Computed values

Q: What does ωB97M-V/SMD//B3LYP-D4 give for the attack of aqueous F⁻, accompanied by NH₄⁺, on SiGe (modeled by the GeH(OH)₂-SiH₃ cluster) with rupture of the Ge–Si bond (3 additional explicit water molecules, 1 M preassociated etchant, associative pathway) (remark: this method missed its lab check)?
A: The electronic complexation energy (reactant complex minus separated reactants) is -50.5 kJ/mol, the relative electronic energy of TS1 (Ge–F bond forming, separated reactants = 0) is -24.1 kJ/mol, the Eel(INT1, adduct) − Eel(separated reactants) is -37.5 kJ/mol, the Eel(TS2, Ge–Si cleavage) − Eel(separated reactants) is 74.7 kJ/mol, the electronic energy of the post-cleavage intermediate Int2 (new ligand on the central atom) relative to the separated-reactant asymptote is 67.0 kJ/mol and the third-step (H transfer) transition-state electronic energy relative to the reactants at infinite separation is 77.7 kJ/mol.

Q: What does ωB97M-V/SMD//B3LYP-D4 give for the aqueous cleavage of the Si-O bond of Si(CH=CH2)(CH3)2-OSiH3 (a cluster model of a silylated oxide or low-k film) by HF (3 further explicit waters, etchant at 1 mol/L, associative path) (remark: this method missed its lab check)?
A: The electronic complexation energy (reactant complex minus separated reactants) is -27.4 kJ/mol, the TS1 electronic energy relative to infinitely separated reactants (Si-F bond forming, 2 H transfers) is 39.0 kJ/mol, the electronic energy of INT (adduct) relative to infinitely separated reactants is 34.5 kJ/mol, the E_elec of transition state TS2 (Si–O cleavage with 2-fold H transfer) relative to the sum of the isolated reactant energies is 35.1 kJ/mol and the E_elec(PC) rel. to isolated reactants is -37.1 kJ/mol.

Q: What does ωB97M-V/SMD//B3LYP-D4 give for the aqueous oxidation of the Ge-Si bond of Ge(SiH3)3-SiH3 (a cluster model of SiGe) by ClO⁻ (3 further explicit waters, etchant at 1 mol/L, multistep oxidation) (remark: this method missed its lab check)?
A: The electronic complexation energy (reactant complex minus separated reactants) is -30.8 kJ/mol, the relative electronic energy of TS1 (Si–O bond forming, separated reactants = 0) is -28.8 kJ/mol, the bond-intact intermediate electronic energy relative to separated reactants is -30.2 kJ/mol, the electronic energy of the second transition state relative to the separated reactants (Ge-O forms, Ge-Si breaks and O-Cl breaks) is -19.6 kJ/mol and the E_elec(PC) rel. to isolated reactants is -427.5 kJ/mol.

Q: What does ωB97M-V/SMD//B3LYP-D4 give for Si–H bond cleavage in SiH₂(OH)-H by HF₂⁻ in aqueous solution (1 M etchant, 3 more waters treated explicitly, associative channel) (remark: this method missed its lab check)?
A: The electronic complexation energy (reactant complex minus separated reactants) is -32.1 kJ/mol, the relative electronic energy of TS1 (Si–F bond forming, separated reactants = 0) is -9.5 kJ/mol, the electronic energy of INT (adduct) relative to infinitely separated reactants is -24.1 kJ/mol, the relative electronic energy of TS2 (Si–H scission with H transfer, separated reactants = 0) is 4.4 kJ/mol and the E_elec(PC) rel. to isolated reactants is -130.8 kJ/mol.

Q: What does ωB97M-V/SMD//B3LYP-D4 give for Sn(OH)₃–OSn(OH)₃ + H₃O⁺(aq) (Sn–O acid hydrolysis, SnO₂ cluster model) (hydrolysis reaction, 6 additional explicit waters, etchant concentration 1 mol/L) (remark: this method missed its lab check; includes the metal's uptake of water; the metal may hold too few waters; forms with a further bridge, which can be much lower, were left out)?
A: The electronic complexation energy (reactant complex minus separated reactants) is -219.8 kJ/mol, the electronic energy of the transition state relative to the separated reactants (Sn-O breaks and 2 H transfers) is -152.6 kJ/mol and the E_elec(PC) rel. to isolated reactants is -179.7 kJ/mol.

Task: estimate the ωB97M-V/SMD//B3LYP-D4 result for the reaction in which aqueous acid, as H₃O⁺, hydrolyzes the Zr–N bond of a ZrF₃-NH₂ cluster mimicking an oxidized zirconium nitride surface (hydrolysis reaction, 3 additional explicit waters, etchant concentration 1 mol/L) (remark: this method missed its lab check; includes the metal's uptake of water; the metal may hold too few waters).
Answer: electronic complexation energy (reactant complex minus separated reactants) -242.4 kJ/mol, electronic energy of the transition state relative to the separated reactants (Zr-N breaks and H transfer) -192.8 kJ/mol and E_elec(PC) rel. to isolated reactants -240.9 kJ/mol

Q: What does ωB97M-V/SMD//B3LYP-D4 give for the combined attack of HF and H₃O⁺ on a Ge(OGeH₃)₂(OH)-OGeH₃ cluster representing GeO₂ with Ge–O bond rupture in aqueous medium (3 additional explicit water molecules, 1 M preassociated etchant, associative pathway) (remark: this method missed its lab check)?
A: The electronic complexation energy (reactant complex minus separated reactants) is -60.6 kJ/mol, the TS1 electronic energy relative to infinitely separated reactants (Ge-F bond forming, 2 H transfers) is -38.5 kJ/mol, the electronic energy of INT (adduct) relative to infinitely separated reactants is -85.0 kJ/mol, the Eel(TS2, Ge–O cleavage) − Eel(separated reactants) is -62.7 kJ/mol and the E_elec(PC) rel. to isolated reactants is -65.0 kJ/mol.

Task: estimate the ωB97M-V/SMD//B3LYP-D4 result for NH₃-promoted Si–N hydrolysis of the silicon nitride model cluster Si(NH₂)F₂-NHSiH₃ in water (1 M etchant, 3 more waters treated explicitly, associative channel) (remark: this method missed its lab check).
Answer: electronic complexation energy (reactant complex minus separated reactants) -32.9 kJ/mol, electronic energy of the first saddle point (Si–O bond making with H transfer) relative to the separated-reactant asymptote -16.7 kJ/mol, Eel(INT1, adduct) − Eel(separated reactants) -88.7 kJ/mol, TS2 electronic energy (H transfer, vs. free reactants) -70.4 kJ/mol, ΔEel(separated reactants → adduct IM2) -102.6 kJ/mol and ΔE‡_elec (separated reactants → TS3, Si–O bond formation) -59.1 kJ/mol

Q: What does ωB97M-V/SMD//B3LYP-D4 give for the SiH₃-SiH₃ silicon cluster model with its Si-Si bond oxidized by HO₂⁻ in aqueous solution (stepwise oxidation, etchant concentration 1 mol/L, no extra explicit H2O) (remark: this method missed its lab check; with so few waters the separated reactants lie too high, so the etchant seems too reactive)?
A: The electronic complexation energy (reactant complex minus separated reactants) is -8.8 kJ/mol, the relative electronic energy of TS1 (Si–O bond forming, separated reactants = 0) is -6.9 kJ/mol, the electronic energy of the first intermediate relative to the separated reactants (with the bond whole) is -51.1 kJ/mol, the electronic energy of the second transition state relative to the separated reactants (Si-O forms and Si-O breaks) is -24.9 kJ/mol, the ΔEel(separated reactants → adduct IM2) is -51.0 kJ/mol and the electronic energy of the third transition state relative to the separated reactants (Si-O forms, Si-Si breaks and O-O breaks) is -21.2 kJ/mol.

Task: estimate the ωB97M-V/SMD//B3LYP-D4 result for HF-mediated Si–N bond scission in the SiCN model cluster SiF₃-N(CH₃)SiH₃ in water (1 M etchant, 3 more waters treated explicitly, associative channel) (remark: this method missed its lab check).
Answer: electronic complexation energy (reactant complex minus separated reactants) -21.1 kJ/mol, electronic energy of the first saddle point (Si–F bond making with H transfer) relative to the separated-reactant asymptote -13.9 kJ/mol, Eel(INT1, adduct) − Eel(separated reactants) -55.9 kJ/mol, TS2 electronic energy (H transfer, vs. free reactants) -50.0 kJ/mol, ΔEel(separated reactants → adduct IM2) -90.5 kJ/mol and ΔE‡_elec (separated reactants → TS3, Si–O bond formation) -83.2 kJ/mol

Task: estimate the ωB97M-V/SMD//B3LYP-D4 result for the water-mediated, AcOH-assisted scission of the Si–N bond in Si(NHSiH₃)₂(OH)–NHSiH₃ (silicon nitride cluster model) in aqueous solution (1 M etchant, 3 more waters treated explicitly, associative channel) (remark: this method missed its lab check).
Answer: electronic complexation energy (reactant complex minus separated reactants) -40.2 kJ/mol, electronic energy of the first saddle point (Si–O bond making with H transfer) relative to the separated-reactant asymptote -14.0 kJ/mol, electronic energy of INT (adduct) relative to infinitely separated reactants -46.1 kJ/mol, Eel(TS2, Si–N cleavage) − Eel(separated reactants) -38.3 kJ/mol and E_elec(PC) rel. to isolated reactants -76.0 kJ/mol

Task: estimate the ωB97M-V/SMD//B3LYP-D4 result for aqueous-phase scission of the Si-N linkage of the cluster SiF₃-N(SiH₃)₂ (model for Si3N4) by H₂O₂, keeping the O-O bond of H₂O₂ unbroken (1 M etchant, 3 more waters treated explicitly, associative channel) (remark: this method missed its lab check).
Answer: electronic complexation energy (reactant complex minus separated reactants) -24.4 kJ/mol, relative electronic energy of TS1 (Si–O bond forming, separated reactants = 0) -22.0 kJ/mol, Eel(INT1, adduct) − Eel(separated reactants) -43.4 kJ/mol, TS2 electronic energy (H transfer, vs. free reactants) -10.8 kJ/mol, ΔEel(separated reactants → adduct IM2) -50.1 kJ/mol and third-step (H transfer) transition-state electronic energy relative to the reactants at infinite separation -20.8 kJ/mol

Task: estimate the ωB97M-V/SMD//B3LYP-D4 result for the aqueous cleavage of the Si-Si bond of SiH(OSiH3)(SiH3)-SiH3 (a cluster model of silicon's native oxide) by F⁻ with NH4⁺ (3 additional explicit water molecules, 1 M preassociated etchant, associative pathway) (remark: this method missed its lab check).
Answer: electronic complexation energy (reactant complex minus separated reactants) -41.8 kJ/mol, Eel(INT1, adduct) − Eel(separated reactants) -41.6 kJ/mol, electronic energy of the post-cleavage intermediate Int2 (new ligand on the central atom) relative to the separated-reactant asymptote -0.9 kJ/mol, ΔE_elec of the third TS (2 H transfers) relative to the isolated reactants 29.6 kJ/mol and E_elec(PC) rel. to isolated reactants -135.1 kJ/mol

Q: What does ωB97M-V/SMD//B3LYP-D4 give for the aqueous oxidation of the Si-H bond of Si(OSiH3)(SiH3)2-H (a cluster model of silicon's native oxide) by peracetic acid with HF (3 extra explicit H2O, preassociated etchant at 1 mol/L, multistep oxidation) (remark: this method missed its lab check)?
A: The electronic complexation energy (reactant complex minus separated reactants) is -31.5 kJ/mol, the TS1 electronic energy relative to infinitely separated reactants (Si-O bond forming, 3 H transfers) is 17.2 kJ/mol, the electronic energy of INT (adduct) relative to infinitely separated reactants is 8.9 kJ/mol, the electronic energy of the second transition state relative to the separated reactants (H-O forms, Si-H breaks, O-O breaks and 3 H transfers) is 50.3 kJ/mol and the E_elec(PC) rel. to isolated reactants is -491.9 kJ/mol.

Q: What does ωB97M-V/SMD//B3LYP-D4 give for the aqueous cleavage of the Si-O bond of Si(CF3)(OH)2-OSiH3 (a cluster model of a low-k film or a silane's monolayer) by H3PO4 (3 further explicit waters, etchant at 1 mol/L, associative path) (remark: this method missed its lab check)?
A: The electronic complexation energy (reactant complex minus separated reactants) is -57.4 kJ/mol, the relative electronic energy of TS1 (Si–O bond forming, separated reactants = 0) is -47.5 kJ/mol, the Eel(INT1, adduct) − Eel(separated reactants) is -57.5 kJ/mol, the TS2 electronic energy (H transfer, vs. free reactants) is -38.8 kJ/mol, the ΔEel(separated reactants → adduct IM2) is -42.4 kJ/mol and the ΔEel of the Si–O bond-breaking transition state TS3 vs. separated reactants is -31.7 kJ/mol.

Q: What does ωB97M-V/SMD//B3LYP-D4 give for the Si-Si bond-breaking attack of HF₂⁻(aq) on the SiF₃-SiH₂F cluster model of silicon (1 M etchant, 3 more waters treated explicitly, associative channel) (remark: this method missed its lab check)?
A: The electronic complexation energy (reactant complex minus separated reactants) is -34.3 kJ/mol, the electronic energy of the first saddle point (Si–O bond making with H transfer) relative to the separated-reactant asymptote is -28.7 kJ/mol, the Eel(INT1, adduct) − Eel(separated reactants) is -71.5 kJ/mol, the electronic energy of the second transition state relative to the separated reactants (Si-F forms, Si-O breaks and 3 H transfers) is -38.6 kJ/mol, the ΔEel(separated reactants → adduct IM2) is -98.7 kJ/mol and the ΔEel of TS3 relative to the separated reactants, Si-F formation and a single H transfer is -82.6 kJ/mol.

Q: What does ωB97M-V/SMD//B3LYP-D4 give for Ge(OGeH₃)(GeH₃)₂-GeH₃ + HF₂⁻ in water, Ge-Ge bond cleavage (cluster model of native-oxide-capped germanium) (with 3 extra water molecules treated explicitly, 1 mol L⁻¹ etchant, direct pathway involving no adduct) (remark: this method missed its lab check)?
A: The electronic complexation energy (reactant complex minus separated reactants) is -40.6 kJ/mol, the electronic energy of the first transition state relative to the separated reactants (Ge-F forms and Ge-Ge breaks) is 56.1 kJ/mol, the ΔE_elec of the intermediate (bond ruptured, new substituent on the central atom) relative to infinitely separated reactants is 53.4 kJ/mol, the TS2 electronic energy (H transfer, vs. free reactants) is 70.4 kJ/mol and the E_elec(PC) rel. to isolated reactants is -50.4 kJ/mol.

Task: estimate the ωB97M-V/SMD//B3LYP-D4 result for HCl-mediated Zr–O bond scission in the ZrO₂ model cluster Zr(OH)F₂-OZr(OH)₃ in water (route starting with metal binding of the new group, in 1 M pre-associated etchant with 3 extra explicit solvent waters) (remark: this method missed its lab check; includes the metal's uptake of water; the metal may hold too few waters; forms with a further bridge, which can be much lower, were left out).
Answer: electronic complexation energy (reactant complex minus separated reactants) -177.2 kJ/mol, relative electronic energy of TS1 (Zr–Cl bond forming, separated reactants = 0) -159.8 kJ/mol, electronic energy change from separated reactants to the intermediate in which the metal has gained a ligand other than water and the bond is still intact -196.4 kJ/mol, Eel(TS2, Zr–O cleavage) − Eel(separated reactants) -137.2 kJ/mol and E_elec(PC) rel. to isolated reactants -154.0 kJ/mol

Task: estimate the ωB97M-V/SMD//B3LYP-D4 result for HBr-mediated Al–N bond scission in the AlN model cluster Al(OH)₂(H₂O)-NHAl(OH)₂(H₂O) in water (route starting with metal binding of the new group, in 1 M pre-associated etchant with 3 extra explicit solvent waters) (remark: this method missed its lab check; includes the metal's uptake of water; the metal may hold too few waters; forms with a further bridge, which can be much lower, were left out).
Answer: electronic complexation energy (reactant complex minus separated reactants) -123.5 kJ/mol, relative electronic energy of TS1 (Al–Br bond forming, separated reactants = 0) -89.2 kJ/mol, electronic energy change from separated reactants to the intermediate in which the metal has gained a ligand other than water and the bond is still intact -102.3 kJ/mol, Eel(TS2, Al–N cleavage) − Eel(separated reactants) -45.0 kJ/mol and E_elec(PC) rel. to isolated reactants -125.5 kJ/mol

Q: What does ωB97M-V/SMD//B3LYP-D4 give for the aqueous cleavage of the Si-C bond of Si(OH)2-CH2 in the ring Si(OH)2CH2(SiH2CH2) (a cluster model of SiC or SiCO) by water (in neat water with 3 additional explicit waters, direct route without adduct formation) (remark: this method missed its lab check)?
A: The electronic complexation energy (reactant complex minus separated reactants) is -35.1 kJ/mol, the ΔE_elec of the TS relative to the reactant asymptote, Si-O forms, Si-C breaks, 4 H transfers is 66.3 kJ/mol and the E_elec(PC) rel. to isolated reactants is -203.6 kJ/mol.

Task: estimate the ωB97M-V/SMD//B3LYP-D4 result for Si-Si oxidation in SiH₂(OH)-SiH₃ (Si cluster model) by aqueous H₂O₂ + NH₃ (3 extra explicit H2O, preassociated etchant at 1 mol/L, multistep oxidation) (remark: this method missed its lab check).
Answer: electronic complexation energy (reactant complex minus separated reactants) -40.0 kJ/mol, electronic energy of the first saddle point (Si–O bond making with H transfer) relative to the separated-reactant asymptote -11.5 kJ/mol, electronic energy of INT (adduct) relative to infinitely separated reactants -33.2 kJ/mol, SCF energy of TS2 relative to the separated reactants, Si-O bond making, Si-Si and O-O bond rupture with H transfer -16.5 kJ/mol and E_elec(PC) rel. to isolated reactants -583.1 kJ/mol

Q: What does ωB97M-V/SMD//B3LYP-D4 give for the aqueous cleavage of the Ti-N bond of TiF3-NH2 (a cluster model of the oxidised surface of a nitride of Ti) by HO2⁻ (keeping its O-O bond) (3 further explicit waters, etchant at 1 mol/L, a path on which the metal first binds the new group) (remark: this method missed its lab check; includes the metal's uptake of water; the metal may hold too few waters)?
A: The electronic complexation energy (reactant complex minus separated reactants) is -232.3 kJ/mol, the relative electronic energy of TS1 (Ti–O bond forming, separated reactants = 0) is -195.8 kJ/mol, the electronic energy change from separated reactants to the intermediate in which the metal has gained a ligand other than water and the bond is still intact is -215.5 kJ/mol, the Eel(TS2, Ti–N cleavage) − Eel(separated reactants) is -190.1 kJ/mol and the E_elec(PC) rel. to isolated reactants is -245.4 kJ/mol.

Q: What does ωB97M-V/SMD//B3LYP-D4 give for the aqueous oxidation of the Si-H bond of Si(OH)3-H by H2O2 with HCl (3 further explicit waters, etchant at 1 mol/L, its parts already together, multistep oxidation) (remark: this method missed its lab check)?
A: The electronic complexation energy (reactant complex minus separated reactants) is -51.1 kJ/mol, the TS1 electronic energy relative to infinitely separated reactants (Si-O bond forming, 2 H transfers) is 14.8 kJ/mol, the electronic energy of INT (adduct) relative to infinitely separated reactants is -9.8 kJ/mol, the electronic energy of the second transition state relative to the separated reactants (H-O forms, Si-H breaks, O-O breaks and 2 H transfers) is 59.4 kJ/mol and the E_elec(PC) rel. to isolated reactants is -509.2 kJ/mol.